Calculated properties

formula	symmetry	system	theory	remark	result
amorphous In-Ga oxide (In:Ga = 1:5)	-	In atom (neighbours O at 2.06, 2.07, 2.11, 2.15 and 2.23 Å; nearest metal Ga at 3.08 Å; 3.52 Å from the defect) at an O vacancy (charge +1; the missing O was bonded to 4 Ga; nearest metals Ga at 1.9 Å, Ga at 2.2 Å, Ga at 2.3 Å, Ga at 2.4 Å and Ga at 3.5 Å)	r2SCAN	a learned potential made the glass; it may ionize in a larger cell; this form is never the stable one in HSE06	site-projected s spin magnetisation (PAW sphere) 0.004 electrons; spin-up minus spin-down p occupancy of the atom's PAW sphere 0.000 electrons; l = 2 spin population in the atom's PAW augmentation sphere 0.000 electrons
SiH2Cl2 on a β-Si3N4(0001) substrate with NH2 and NH areal densities of 6.0 and 6.0 nm⁻², respectively	-	molecular adsorption, coverage 0.67 nm⁻²	r2SCAN+rVV10	not checked against measurements	electronic adsorption energy ΔE_ads, exothermic negative -0.57 eV
gas-phase reaction La(OEt)3 + NH3 → La(NH2)(OEt)2 + EtOH	-	-	r2SCAN-D4//PBE0-D3(BJ)	not checked against measurements; the saddle lies below the separated products; the reactants first form a complex; the barrier from the reactants' complex may be much higher	single-step enthalpy barrier at 298 K from separated reactants -3.9 kJ/mol
gas-phase dissociative electron attachment e⁻ + MgCl(OtBu) → Mg(OtBu) + Cl⁻	-	-	PBE0-D3(BJ)//ωB97X-D3(BJ)	not checked against measurements	thermochemical reaction threshold ΔE(0 K) 1.13 eV
the gas-phase ion-pair formation e⁻ + AlMe3(NH3) → AlMe3⁻ + NH3⁺ + e⁻	-	-	CCSD(T)//ωB97X-D3(BJ)	not checked against measurements	thermochemical reaction threshold ΔE(0 K) 11.16 eV
surface reaction MoO(OH)Cl2(ads) + H(ads) → MoOCl2(ads) + H2O(ads) on Mo/N-terminated β-Mo2N(001)	-	-	optB88-vdW//rev-vdW-DF2	the same calculation in rev-vdW-DF2 missed its lab check	activation energy Ea (reference: reactants adsorbed separately) 2.06 eV
polar orthorhombic (space group No. 29) HfO2 with Sn on 6.25% of cation sites and uncompensated V_O on 1.56% of the O sublattice	-	zero stress, single Hf30Sn2O63 SQS cell, homogeneous polarization switching with polar and spacer layers interchanged	HSE06 on r2SCAN+rVV10 geometries	-	computed energy gap (at the transition state) 4.19 eV
CH3CH(CH3)OH adsorbed on the N/Ti termination of TiN(100)	-	-	rev-vdW-DF2	this method missed its lab check on binding energies	ΔG_ads (harmonic approximation, 200 °C, 10 Pa) 0.44 eV; ΔG_ads (harmonic approximation, 300 °C, 10 Pa) 0.69 eV; ΔG_ads (harmonic approximation, 400 °C, 10 Pa) 0.94 eV
reaction Ti(N(CH3)2)(Cp)* → Ti(Cp)* + N(CH3)2* on Si/Ti-terminated C54-TiSi2(131) (axes a < b < c)	-	-	harmonic transition-state theory on optB88-vdW//rev-vdW-DF2	the same calculation in rev-vdW-DF2 missed its lab check on barriers	log₁₀ of the forward rate constant kf (s⁻¹) at 200 °C -0.9; log₁₀ of the forward rate constant kf (s⁻¹) at 300 °C 1.7; log₁₀ of the forward rate constant kf (s⁻¹) at 400 °C 3.4; lg(k_rev/s⁻¹) at 300 °C, site-normalised, unit coverages 7.5
zinc-blende GaAs	F-43m	Ga-site P (PGa), charge +1, spin 1/2, about C3v symmetry, nucleus: As with 4 Ga at 2.45 to 2.47 Å, 4.0 Å from the atom with the most spin, mean of 3 alike	PBEsol on HSE06 geometries	rough, as it's sensitive to the k-mesh; the isotropic part lacks core polarization; in a test radical the isotropic part was over 25% off the all-electron value	isotropic hyperfine coupling to arsenic-75 8.16 MHz; ⁷⁵As anisotropic hyperfine constant b (A∥ = a + 2b) 2.42 MHz
LuSi	Cmcm	jump of one host Si atom into a neighboring Si vacancy, 2.47 Å jump with fractional vector 0, 0.16, -0.5	r2SCAN + a wind-force scattering model	this method missed its lab check; its sign is often wrong in transition metals	wind effective charge–resistivity product K for current along the hop direction (negative if the atom is pushed with the electrons) 87 μΩ-cm; wind effective valence–resistivity product K for current parallel to b (negative for momentum transfer that pushes the atom along the electron flow) 172 μΩ-cm; electromigration wind coefficient K, ρ × Z*_wind, with j ∥ c (negative = force in the direction of electron flow) 25 μΩ-cm
an adatom of Se on free-standing monolayer WSe2 (2H) under 2% biaxial compression	-	-	rev-vdW-DF2	-	equilibrium charge state at midgap 0.00 e
orthorhombic CaGe	Cmcm	r2SCAN-relaxed structure, c < a < b	r2SCAN + SOC	-	(ρ₀λ)_a, constant mean free path 31.9 ×10⁻¹⁶ Ω m²; ρ₀λ product along b (constant mean free path approximation) 54.2 ×10⁻¹⁶ Ω m²; (ρ₀λ)_c, constant mean free path 20.1 ×10⁻¹⁶ Ω m²; resistivity × mean free path (constant MFP, based on direction-averaged conductivity) 30.1 ×10⁻¹⁶ Ω m²
zinc-blende CdS	F-43m	interstitial Cu atom (Cu_i)	DD-RSH-CAM	a lower state may be missing; less sure for a partly filled d or f shell; this method missed its lab check	double donor level (2+/+) above Ev 0.52 eV; double donor level (2+/+) below Ec 2.16 eV
gaseous CuCl(PH3)	-	name: chloro(phosphine)copper	PBE0-D3(BJ)//ωB97X-D3(BJ)	not checked against measurements	vertical IP 9.21 eV; adiabatic electron affinity (EA_a) 0.25 eV; VDE of the anion 0.75 eV
α-quartz SiO2	P3221	Si-site Sc (ScSi), atoms exchanged with reservoirs of the pure elements	HSE06	a hybrid suits this metal reservoir poorly; not checked against measurements	defect formation energy E^f for a mid-gap Fermi level 0.36 eV; thermodynamically stable charge state at EF = E_VBM + Eg/2 -1 e; defect formation energy at the valence band maximum (q = 0) 2.79 eV; defect formation energy at the valence band maximum (q = -1) 4.27 eV